{"compound": "InGaZnO4 in the amorphous phase", "system": "Zn atom (bonded to 5 O; to 4 O without the defect; 2.75 Å from the defect) at interstitial H (charge -1; as a hydroxyl; nearest metals Ga at 2.2 Å, Ga at 2.5 Å, Ga at 2.7 Å, Zn at 2.8 Å and In at 3.0 Å)", "method": "r²SCAN", "remark": "not checked against measurements; a learned potential made the glass; metals trap two of the electrons, and in HSE06 such forms are almost never as stable as charge +1; includes a lasting rearrangement of the glass; without the cell's charged background, about 0.2 eV higher per unit of positive charge; with the core hole its sign may differ", "Zn 1s binding energy shift in the initial-state approximation, relative to the Zn mean in the pristine film [eV]": -0.92, "defect-induced initial-state shift in the Zn 1s binding energy of the same atom [eV]": -0.63}